Simulation summary

PBEsol predicts that intergranular diffusion of P along the Σ5 (210)[001] symmetrical tilt boundary in fcc Ir (remark: the same calculation in r2SCAN missed its lab check) has a segregation energy from its most stable site in bulk Ir (negative if bound) of -2.10 eV.
harmonic transition-state theory on optB88-vdW//rev-vdW-DF2 gives the surface reaction Rh(CH2CHCH2)(CO)2* + O* ⟶ Rh(CH2CHCH)(CO)2* + OH* on the Rh(111) slab (remark: the same calculation in rev-vdW-DF2 missed its lab check on barriers; a ligand is bound by another atom than usual) a log10 of the backward rate constant in s⁻¹ (300 °C, per site at unit coverages) of 2.1.
HSE06 (partly with r²SCAN force constants) + T-matrix and Boltzmann transport predicts that interstitial Fe in alpha-Al2O3 (R-3c) (neutral, 2 unpaired electrons, averaged over directions) (remark: the same calculation in r2SCAN missed its lab check; leaves out scattering by the defect's spin or reorientation; may not be converged in the phonon mesh) has a threshold defect concentration (lowering the lattice thermal conductivity at 300 K by 10%) of 1.8e+19 cm⁻³ and a threshold defect concentration (lowering the lattice thermal conductivity at 300 K by 50%) of 2.8e+20 cm⁻³.
rev-vdW-DF2 predicts that the reaction TiF4* → TiF3* + F* on Al-terminated Al3Ti(110) precovered with 7.1 CH3 per nm² (1.4 nm² cell) (remark: the layer has a lower arrangement that the search missed; counts from the reactant's rearranged layer; the top may be too high, as its layer is in a higher form than the reactant's; the search may have missed a lower arrangement of the layer; the layer is metastable) has a Ti-F distance in the transition state (breaking bond) of 2.47 Å, a magnitude of the transition state's imaginary frequency (rigid slab) of 44 cm-1, a net Bader charge on the adsorbate in the transition state of -1.75 e and a zero-point correction to the forward barrier of 0.00 eV.
B3LYP-D4/C-PCM with no outer waters predicts that aqueous [LaBr(H2O)7]²⁺ (square antiprismatic, singlet) has a highest harmonic wavenumber of 3839 cm-1.
ωB97M-V/C-PCM//B3LYP-D4 predicts that Si(OH)F2–OSiH3 + H3O⁺(aq) (Si–O acid hydrolysis, SiO2 cluster model) (2 extra explicit H2O, [etchant] = 1 M, associative pathway) (remark: this method missed its lab check; probably too high, as the hydronium must stay beside the bond) has a Gibbs energy of the third intermediate relative to the separated reactants (adduct, 25 °C) of 78.4 kJ/mol, a Gibbs energy of the fourth transition state relative to the separated reactants (Si-O breaks, 25 °C) of 80.9 kJ/mol and a Gibbs energy of the product complex relative to the separated reactants (25 °C) of 50.5 kJ/mol.
RPBE ΔSCF on r²SCAN+rVV10 geometries predicts that a surface Ta atom (bonded to 5 N, and to O of the adsorbate; 0.7 Å below the adsorbate-free surface's top heavy atom; one of 2 alike) beside intact adsorbed W(CO)6 on adsorbate-free cubic-phase TaN(100) with structural distortion (at a coverage of 0.65/nm²) (remark: its lab check passed, but had no case like this; the thin slab distorts; the surface is metastable, as it has a lower form; a lower magnetic state wasn't used; the slab is probably too thin, so it may be 0.4 eV off) has a core-level Ta 4f7/2 binding-energy shift (relative to the substrate's own line) of 0.02 eV.
r²SCAN gives one Cl atom captured by the Mo monovacancy in Mo2C (dimolybdenum carbide) (Pbcn) (Cl environment: 3 Mo + 4 C, off-lattice host C) a Bader charge of Cl of -0.64 e and a Bader volume of Cl of 15.5 Å³.
r²SCAN with a full core hole gives an O atom (neighbours Ga at 1.84 Å (which has 4 O), Zn at 1.90 Å (4 O), Zn at 1.98 Å (4 O)) in a-GaZnO (Ga:Zn = 1:5) (quenched, defect-free, sample ID 2, 1 eV broadening applied, energy calibrant: measured ZnO peak) (remark: not checked against measurements; a learned potential made the glass) a peak cross-section of the O K-edge absorption (1st of 2 peaks) of 1.08 Mb and a peak cross-section of the O K-edge absorption (2nd of 2 peaks) of 0.63 Mb.
HISS predicts that a C_O-V_O pair in beta-gallium oxide (at O sites with 3 Ga neighbors (average 1.91 Å) and 4 Ga neighbors (average 2.01 Å), spin moment 0 μB in the 0 charge state and 1 μB in the -1 charge state) (remark: one charge is never the lowest (negative U); one vibration describes it poorly; from an extrapolated curve; such values missed their lab check) has a Huang Rhys factor (charge -1, from the geometry of charge 0) of 100.
HSE06 on r²SCAN+rVV10 geometries predicts that tetragonal (P42/nmc) HfO2 with Pr on 12.5% of the cation sites and compensating vacancies on 3.12% of the O sites (stress-free, one quasi-random Hf28Pr4O62 cell) (remark: the same calculation in r2SCAN+rVV10 missed its lab check; the polar phase is strongly distorted; the tetragonal cell is distorted, and is tetragonal only on average) has an energy relative to the polar Pca21 phase of -9.3 meV per formula unit.
PBEsol ΔSCF on HSE06 geometries gives an O atom (bonded to 2 Si at 1.61 to 1.65 Å with an angle of 138°; 4.7 Å from the defect's centre; 1.0 Å into the amorphous SiO2 from the Si0.75Ge0.25/SiO2 interface at the channel's upper face) at an O vacancy with added 2 F (charge 0; 0.2 Å into the Si0.75Ge0.25 from the Si0.75Ge0.25/SiO2 interface at the channel's upper face) in a stack of HfO2 with an interfacial layer of SiO2 on Si0.75Ge0.25(001) strained to match silicon (remark: atoms' shifts narrowly missed their lab check; one small model of the interface; the alloy is an ordered stand-in) a core-level O 1s binding-energy shift (relative to the same atom without the defect) of -0.22 eV, an initial-state part of the O 1s shift (relative to the same atom without the defect) of -0.32 eV and a final-state (screening) part of the O 1s shift (relative to the same atom without the defect) of 0.10 eV.
transition-state theory on rev-vdW-DF2 predicts that a single Ir adatom on monolayer MoS2 under 3% of biaxial tension (remark: the same calculation in r2SCAN+rVV10 missed its lab check on barriers; the prefactor is assumed, and may be tenfold off) has a rate per path of hopping in the easiest direction (25 °C) of 940 s⁻¹, a rate per path of hopping in the easiest direction (100 °C) of 110000 s⁻¹, a rate per path of hopping in the easiest direction (250 °C) of 2.8e+07 s⁻¹ and a rate per path of hopping in the easiest direction (400 °C) of 6.3e+08 s⁻¹.
LAK on r²SCAN geometries predicts that a Ga atom (bonded to 4 O at 1.86 to 1.92 Å) in amorphous In-Ga oxide (In:Ga = 1:5) (defect-free, quenched sample 8) (remark: such values missed their lab check; a learned potential made the glass) has a quadrupole coupling C_Q of ⁷¹Ga of -11.7 MHz.
HSE06 gives a silicon dangling bond (three oxygen neighbors) with added sulfur near the interface between SiO2 and the polar faces of 4H-SiC (in a-SiO2 4.6 Å from interface 1, the Si-face 4H-SiC(0001)/a-SiO2 interface) (remark: one site in one model; the site was built around H, so may be tight; a lower structure may be missing; not checked against measurements) a binding energy (positive if bound) relative to a free S atom (charge 0 before and after) of 3.62 eV, a binding energy (positive if bound) relative to a free S atom (charge -1 before and after) of 4.85 eV, a binding energy (positive if bound) relative to a free S atom (Fermi level at the VBM of 4H-SiC) of 1.56 eV, a binding energy (positive if bound) relative to a free S atom (Fermi level at mid-gap of 4H-SiC) of 3.12 eV and a binding energy (positive if bound) relative to a free S atom (Fermi level at the CBM of 4H-SiC) of 4.85 eV.
r²SCAN with semicore states gives an In atom (bonded to 6 O at 2.10 to 2.42 Å) in amorphous In-Zn oxide (In:Zn = 5:1) (defect-free, quenched sample 3) (remark: such values missed their lab check, which had only other elements; a learned potential made the glass; the sign means little, as η is near 1) a quadrupole coupling C_Q of ¹¹⁵In of 120 MHz.
HSE06 gives N on O's site in amorphous Ga-Zn oxide (Ga:Zn = 5:1) (mean over 4 sites with 2 Ga + 1 Zn around the defect's anion, Fermi level at the conduction band minimum, against ½N2 and ½O2) (remark: a learned potential made the glass; not checked against measurements, and a related check on crystals missed; a single hole may be bound too weakly) a formation energy (charge 0) of 4.67 eV.
DD-PBE0 on HSE06 geometries predicts that a Hf_Si-Mg_Si pair in alpha-quartz silica (P3221) (charge -1, spin 1/2, about C1 symmetry, nucleus: Si with 4 O at 1.61 to 1.65 Å, 4.15 Å from the atom with the most spin) (remark: HSE06, which gave the structure, may spread the hole too far; the isotropic part lacks core polarization) has an isotropic ²⁹Si hyperfine coupling a of 0.83 MHz and an axial ²⁹Si hyperfine coupling b (A∥ = a + 2b) of -0.20 MHz.
LAK on r²SCAN geometries gives an In atom (neighbours O at 2.12, 2.13, 2.15, 2.19, 2.36 and 2.53 Å; nearest metal In at 3.02 Å; 4.49 Å from the defect) at an O vacancy with one H 3.1 Å away (charge 0; as H on metal; the missing O was bonded to 2 In and 2 Ga; the metals nearest to the vacant site are Zn at 2.2 Å, In at 2.2 Å, In at 2.3 Å, In at 2.5 Å and Ga at 3.6 Å) in amorphous In-Ga-Zn-O (In:Ga:Zn = 3:2:1) (remark: not checked against measurements; a learned potential made the glass; it may ionize in a larger cell; the isotropic part lacks core polarization; this form is never the stable one in HSE06) an isotropic ¹¹⁵In hyperfine coupling of 146 MHz, a principal ¹¹⁵In hyperfine value (smallest in size) of 145 MHz, a principal ¹¹⁵In hyperfine value (middle in size) of 145 MHz and a principal ¹¹⁵In hyperfine value (largest in size) of 149 MHz.
PBEsol gives Mo randomly substituted for Cu in Cu (copper) (Fm-3m) (c = 5.8/100 per lattice site, FM starting guess) (remark: relaxed without spin) a density of 9.36 g/cm³ and a volume change from the perfect crystal with as many sites (uncertain by 0.5 points or more) of 3.0 %.
RPBE//r²SCAN+rVV10 predicts that the reaction Hf* + 4 F* + en(g) → Hf vacancy + HfF4(en)(g) (en = ethylenediamine) at a top Hf atom (originally bonded to 6 F; already out on the surface, 6.3 Å from its lattice site) on fluorinated m-HfO2(-111), F areal density 18.3 × 10¹⁴ cm⁻² (surface: rebuilt, cell area: 1.31 nm²) (remark: not checked against measurements; the surface has many rebuilt forms, and lower ones may exist; the surface is metastable, as it has a lower form) has an overall reaction energy per atom removed of -0.29 eV.
r²SCAN+rVV10 gives the ligand transfer O* + BBr3 → O-BBr2* + Br*, which hands Br to a top Sn atom (originally bonded to 5 O) on uncovered (110) surface of SnO2 in the rutile structure (periodic surface cell, 1.29 nm² in area) (remark: not checked against measurements; no saddle was found; sensitive to the slab's thickness; the barrier from the intact adsorbed state is unknown) an activation barrier (from the start of the path) of 0.00 eV.
B3LYP-D4/C-PCM gives the second intermediate in the aqueous cleavage of the Si-O bond of Si(C6H5)(OH)2-OSiH3 (a cluster model of a low-k film or a silane's monolayer) by water (helped by H3PO4) (3 further explicit waters, etchant at 1 mol/L, associative path; at this point: adduct) a Si-O distance (bond to the leaving group) of 1.839 Å.
r²SCAN predicts that a threefold-coordinated Ga with a dangling bond, bonded to two As and one O, near the interface of Al2O3 on the cation-terminated In0.5Ga0.5As(001) surface (0.5 Å into the In0.5Ga0.5As from interface 2, the lower cation-terminated (001) face of In0.5Ga0.5As against Al2O3, total charge 0, reaction: Ga• + HCl → Ga-Cl + H) (remark: one path at one site in one model; the dangling bond's spin starts on another atom; not checked against measurements) has a reaction energy from separated reactants to separated products of 0.54 eV.
LAK on r²SCAN geometries predicts that a Zn atom (bonded to 4 O at 1.95 to 2.18 Å) in a-InZnO (In:Zn = 1:3) (quenched sample no. 5, free of defects) (remark: such values missed their lab check; a learned potential made the glass) has a quadrupole coupling C_Q of ⁶⁷Zn of -25.1 MHz.
r²SCAN gives a Br_O center in normal spinel magnesium aluminate a unpaired electrons (charge +2) of 1, a unpaired electrons (charge +1) of 0.0 and a local moment on the Br atom (charge +2, in its PAW sphere) of 0.21 μB.
PBEsol on r²SCAN+rVV10 geometries predicts that the O–H protonic defect at the 180° DW on (110) in tetragonal PbTiO3 (epitaxially strained to SrTiO3 (a and b fixed), charge state q = +1, defect at fractional coordinates (0.5, 0.5, 0) of the non-polar parent cell, one defect per 91 Å² of wall) (remark: not checked against measurements; uncorrected for its images' field, which can attract the wall) has a binding energy to the wall (positive if they attract) of 0.158 eV and a size of its energy difference between the two domains of 0.001 eV.
DD-r²SCAN gives a Ti_In-V_In pair in bixbyite indium oxide (at In sites with 6 O neighbors (average 2.18 Å) and 6 O neighbors (average 2.19 Å), spin moment 2 μB in the +2 charge state and 1 μB in the +1 charge state) (remark: the same atoms are lower as another defect) a mass-weighted displacement ΔQ between the charge states (+2/+1) of 2.99 amu^½ Å and a largest displacement of an atom between the charge states (+2/+1) of 0.17 Å.
r²SCAN predicts that diamond (Fd-3m) with Sn on 3.12% of the C sites (5.5×10²¹ cm⁻³) (periodic array of neutral dopants, at the undoped r2SCAN lattice, no spin-orbit coupling) (remark: not checked against measurements) has a number of free carriers per dopant in the host's bands of 0.00.
r²SCAN predicts that a Cl_O-Cl_O pair in cuprite cuprous oxide (charge -2, atom: Cl with 6 Cu at 2.35 to 2.88 Å and 1 O at 2.86 Å, part of the defect) has a Bader charge of Cl (ground state) of -0.68 e.
r²SCAN predicts that a F_O-N_O pair in wurtzite zinc oxide (P63mc) (charge +1, Cs symmetry, atom: the defect's N, with 4 Zn as neighbours) has a single-atom (Einstein) wavenumber (stiffest axis, with all other atoms held) of 600 cm-1, a single-atom (Einstein) wavenumber (middle axis, with all other atoms held) of 506 cm-1 and a single-atom (Einstein) wavenumber (softest axis, with all other atoms held) of 431 cm-1.
rev-vdW-DF2 gives an ordered monolayer of the thiol C6H5F9S (R-SH → RS* + ½ H2, R = 1H,1H,2H,2H-perfluorohexyl) on clean Ru(0001) single-crystal surface (2.65 molecules/nm², 1 per cell) (remark: this kind of calculation missed its lab check; such tilts were far too large) a tilt of the tails from the surface normal of 57 degrees.